According to DFT-PBEsol, a two-dimensional (2D) nanosheet of HfSnS4 (C2/m, No. 12) (N = 2 layers) has an ionization potential of 6.65 eV.

At the vdW-DF-cx level, the (010) surface plane of ordered CdS0.6Se0.4 (Cm, No. 8) (d_slab = 4.3 Å) shows an ionization potential of 5.87 eV.

At the r2SCAN+rVV10 level, the (110) surface plane of rocksalt PbTe (d_slab = 18.2 Å) shows an ionization potential of 4.86 eV. As measured, PbTe (Fm-3m) has an ionisation energy of 5 eV (photoemission threshold).

At the DFT-PBEsol level, a (11-20) film of CaAl2Si2 (about 8 Å thick, with Mg for the outermost Ca) shows an ionization potential of 4.17 eV.